Simulation summary

crystal & space group & theory & remark & result \\
\hline
W2CoPt8 & C2/m & r²SCAN & - & plasma frequency 3.36 eV; rms Fermi velocity 2.98 ×10⁵ m/s; resistivity times mean free path 14.2 ×10⁻¹⁶ Ω m²; lowest plasma frequency 2.84 eV; highest plasma frequency 3.81 eV; resistivity times mean free path along best axis 11.3 ×10⁻¹⁶ Ω m² \\
Cs₃PaSe₃ & C2/m, no. 12 & r2SCAN+rVV10 & - & volume 42 Å³ per atom \\
Y2PdPt3Ge4 & P-4m2 & r²SCAN & - & interband ε2 (0.5 eV) 56; interband ε2 (0.75 eV) 40; interband ε2 (1 eV) 31; interband ε2 (1.25 eV) 23; interband ε2 (1.5 eV) 18; interband ε2 (2 eV) 13 \\
AgBiF₄ & I4₁/amd, no. 141 & r²SCAN & - & gap slope with pressure -11.1 meV/GPa; calculated gap slope with log volume 0.92 eV; calculated least direct gap slope with log volume 0.76 eV; hydrostatic bulk modulus 82.7 GPa \\
Y₃TeSe₂ & P3̄m1, no. 164 & r2SCAN+rVV10 & - & resistivity times mean free path along worst axis 17.3 ×10⁻¹⁶ Ω m² \\
LaPd₂Ga₂ & P4/nmm, no. 129 & r²SCAN & elastically unstable & elastic constant (C11) 152 GPa; elastic constant (C12) 66.5 GPa; elastic constant (C13) 100 GPa; elastic constant (C33) 130 GPa; elastic constant (C44) 24.5 GPa; elastic constant (C66) -4.1 GPa \\
LiSnN & C2/m & HSE & - & calculated band gap with spin-orbit coupling 0.00 eV \\
Cs₃TaTe₂S₂ & Fmm2, no. 42 & r2SCAN+rVV10 shifted to the HSE06 gap & - & calculated onset above band gap 0.01 eV; onset of direct absorption at 10 per μm 3.08 eV; direct absorption at 589 nm 0.00 per μm; efficiency of an ideal solar cell 0.5 μm thick by direct absorption 8.1 % \\
Sr2BiInS5 & Cmc21 & HSE & - & calculated least direct gap 2.73 eV; calculated band gap with spin-orbit coupling 2.00 eV; calculated least direct gap with spin-orbit coupling 2.40 eV \\
Cd2SbBr & I-42d & r2SCAN+rVV10 & - & energy of formation -0.4 eV per atom \\
Ca₁₂Ni₆In & Im3̄, no. 204 & r²SCAN & - & magnetisation 0.056 T; spin polarisation at Fermi level -26 % \\
CsK₃Na₂Bi₂ & P3m1, no. 156 & r2SCAN+rVV10 & - & electron density of states mass 0.11 m_e; effective density of conduction states at 300 K 9.6e+17 per cm³; distance to the next conduction band 1.72 eV; hole mass 2.2 m_e; hole density of states mass 3.4 m_e; effective density of valence states at 300 K 1.6e+20 per cm³ \\
TiTcRhSn & F-43m & r²SCAN & - & mean Bader charge (Ti) 1.44 e; mean Bader charge (Tc) -0.72 e; mean Bader charge (Rh) -1.08 e; mean Bader charge (Sn) 0.37 e \\
VW₁₄Mo & Cmmm, no. 65 & r²SCAN & - & electrons per atom (filled shells, V 3d) 3.8; band centre from the Fermi level (filled shells, V 3d) -1.99 eV; electrons per atom (filled shells, W 5d) 4.9; band centre from the Fermi level (filled shells, W 5d) -3.14 eV; electrons per atom (filled shells, Mo 4d) 5.2; band centre from the Fermi level (filled shells, Mo 4d) -3.08 eV \\
Sr2Ca2Cu3GaO9 & Ima2 & r²SCAN & - & largest spin moment within a sphere 0.24 μB; mean spin splitting in the top 1 eV of filled states 0.002 eV; mean spin splitting in the bottom 1 eV of empty states 0.00 eV \\
LaCdSbO & P4/nmm, no. 129 & r²SCAN & - & field gradient Vzz (Sb) 10.8 ×10²¹ V/m²; field gradient's asymmetry (Sb) 0.00; quadrupole coupling size (Sb) 142 MHz; highest NQR line (Sb) 42.5 MHz; field gradient Vzz (O) -0.39 ×10²¹ V/m²; field gradient's asymmetry (O) 0.00 \\